Calculated properties

| Compound | Symmetry | Case | Theory | Remark | Result |
|---|---|---|---|---|---|
| an O vacancy with added H near the interface of amorphous SiO2 on amorphous InGaZnO4 (model 2) | - | 1.7 Å into the amorphous SiO2 from interface 1 | DFT-HSE06 | one site in one model; its depth differs with its charge | net spin moment, q = -1 0.00 Bohr magnetons; d(H–Si), shortest bond of the H atom, q = -1 1.462 angstrom; IAO-based partial atomic charge on H at total charge -1 -0.16 e |
| gaseous W(PF3)3 | - | name: tris(trifluorophosphine)tungsten | ωB97X-D3(BJ) | - | r(W-P) (center to ligand) 2.198 angstrom; angle subtended at W by two P atoms 88 degrees |
| P(CH3)3* → P(CH3)2* + CH3* on Al-terminated θ-CuAl2(001) | - | - | optB88-vdW//rev-vdW-DF2 | not checked against measurements | reaction energy for separately adsorbed reactants and products -0.27 eV |
| third transition state in the aqueous cleavage of the Si-Ge bond of Si(OSiH3)3-GeH3 (a cluster model of SiGe under its native oxide) by OH⁻ | - | 3 further explicit waters, etchant at 1 mol/L, associative path; at this point: H transfer | ωB97M-V/SMD//B3LYP-D4 | - | partial charge on the central Si from IAO population analysis 1.91 e; intrinsic atomic orbital (IAO) charge of the departing germanium -0.12 e |
| Mo | Im-3m | As on Mo's site at the coherent twin boundary on (112) | PBEsol on r2SCAN geometries | not checked against measurements | E_seg at the site nearest the fault plane, negative for binding -0.150 eV; ΔE_seg (most favorable site near the fault, negative = segregation favored) -0.332 eV |
| second intermediate in the aqueous cleavage of the Si-Si bond of SiH(GeH3)(SiH3)-SiH3 (a cluster model of SiGe) by OH⁻ | - | 3 further explicit waters, etchant at 1 mol/L, associative path; at this point: with the bond broken and a new group on the center | ωB97M-V/SMD//B3LYP-D4 | - | Wiberg bond index of the Si–Si bond to the leaving group 0.03; partial charge on the central Si from IAO population analysis 0.69 e; intrinsic atomic orbital (IAO) charge of the departing silicon -0.22 e; WBI of the newly formed Si–O bond 0.74 |
| the aqueous cleavage of the Zn-O bond of Zn(OH)(H2O)2-OZn(OH)(H2O)2 (a cluster model of an oxide of In, Ga, Zn or Sn, such as IGZO or ITO) by HO2⁻ (keeping its O-O bond) | - | 3 further explicit waters, etchant at 1 mol/L, a path on which the metal first binds the new group | LC-ωPBE-D3(BJ)/SMD//B3LYP-D4 | this method missed its lab check; includes the metal's uptake of water; the metal may hold too few waters; forms with a further bridge, which can be much lower, were left out | ΔG of the reactant complex vs. separated reactants (25 °C) -24.1 kJ/mol; G(TS1) − G(separated reactants) for Zn–O bond formation with H transfer at 25 °C -15.9 kJ/mol; free energy at 25 °C of the intermediate with the bond unbroken and a new non-aqua ligand on the metal centre, relative to the isolated reactants -24.9 kJ/mol; Gibbs energy at 25 °C of the second transition state, where the zinc–oxygen bond breaks, referenced to infinitely separated reactants -0.6 kJ/mol; ΔG of the product complex vs. separated reactants (25 °C) -12.2 kJ/mol |
| low-density amorphous InGaZnO4 (5.53 g/cm³) | - | In atom (neighbours O at 2.03, 2.09, 2.21 and 2.22 Å; nearest metal In at 3.04 Å; 2.26 Å from the defect) at an O vacancy (charge +1; the missing O was bonded to 4 In; nearest metals In at 2.2 Å, In at 2.3 Å, In at 2.5 Å, In at 2.5 Å and Ga at 3.5 Å) | LAK on r2SCAN geometries | not checked against measurements; a learned potential made the glass; the isotropic part lacks core polarization; this form is never the stable one in HSE06 | a_iso(¹¹⁵In) 1492 MHz; principal ¹¹⁵In hyperfine coupling constant of least magnitude 1438 MHz; ¹¹⁵In HFCC (intermediate-magnitude principal component) 1444 MHz; principal ¹¹⁵In hyperfine coupling constant of greatest magnitude 1594 MHz |
| InP (indium monophosphide) | F-43m, cubic | in tension along [110], other stresses relaxed | DFT-r2SCAN | - | strain energy at 15% tensile strain 126.2 meV/atom; strain energy at 17.5% tensile strain 162.7 meV/atom; strain energy at 20% tensile strain 200.8 meV/atom; strain energy at 22.5% tensile strain 239.8 meV/atom; strain energy at 24.1% tensile strain 264.3 meV/atom; strain energy at 25% tensile strain 278.4 meV/atom |
| wurtzite indium mononitride | - | P_In center | DFT-HSE06 | a further charge may be stable; this method missed its lab check | highest stable defect charge state 2 e; minimum stable charge q_min 0.00 e |
| NH3 adsorbed on Ru(0001) precovered with 9.8 NH per nm² | - | 1.02 nm² cell | optB88-vdW//rev-vdW-DF2 | the same calculation in rev-vdW-DF2 missed its lab check on clean surfaces; the layer rearranges into a higher form than its reference, and a lower one may exist | E_ad (negative = bound) -0.52 eV; adsorption energy difference from the bare surface (positive if weaker) 0.65 eV |
| clean RuAl(110) | - | Cl atom (bonded to Mo) of intact adsorbed MoCl5, coverage 1.00 per nm² | r2SCAN on r2SCAN+rVV10 geometries | at best metastable, as a reacted form is lower; a charge-transfer final state, so the main line may lie higher | final-state Bader charge of Cl, including the core-hole charge 0.03 e; screening electrons gained by the adsorbate with the core hole (Bader count, which overstates charge transfer) 0.93 |
| monoclinic HfO2 | P21/c | interstitial H next to interstitial H, net spin 1 μB at charge +1 and 0 μB at charge 0, in a metastable form at charge 0 | HISS | one charge is never the lowest (negative U); a lower electronic state was found; the host also self-traps holes; such values missed their lab check | vertical emission energy for radiative hole capture at charge state 0 5.36 eV |
| amorphous MgSiO3 | - | reaction Si-O + H2O → Si-OH + H-O of one molecule with one Si-O bond, lowest found in a search over such bonds | PBE0-D3(BJ) on r2SCAN+rVV10 geometries | barely checked against measurements; a learned potential made the glass; probably about 0.2 eV too low, to judge by coupled cluster on molecules; the search is unsure in glasses with a metal; the attacked bond doesn't fully break | ΔE‡ (relative to the separated gas molecule and glass) -0.01 eV |
| bare TiN(100) | - | reaction [C5H7O2]* + WF6 → F* + [C5H7O2]WF5* at a full inhibitor layer of acetylacetone (enol) (bound by Hacac → C5H7O2* + ½ H2; 3.4 per nm²), less one molecule per cell,, 1.78 nm² cell | rev-vdW-DF2//r2SCAN+rVV10 | not checked against measurements; from a constrained structure, not a true saddle; its electronic state is in doubt; the adsorbed precursor is ionized, so this holds only at about one per cell | energy barrier with respect to the adsorbed state 0.89 eV |
| amorphous InGaO_x (In/Ga = 1/5) | - | O atom (bonded to 1 In and 2 Ga; 3.74 Å from the defect) at interstitial H (charge +1; as a hydroxyl; nearest metals Ga at 2.5 Å, Ga at 2.5 Å, Ga at 2.7 Å, Ga at 2.8 Å and Ga at 3.1 Å) | HSE06 on r2SCAN geometries | such values missed their lab check; a learned potential made the glass | ¹⁷O quadrupolar coupling constant C_Q -4.89 MHz |